- Ga₃Al₃P₅Sb [P3m1], Si_Al center (site 1 of 3), site fraction 1/9: PBEsol energy of substitution 1.65 eV
- Y₂TaPt₄Ge₃ [C222], In_Ge center (5-fold site), site fraction 1/9: mBEEF (remark: doubtful: it includes the strain energy of another functional's geometry) energy of substitution 1.11 eV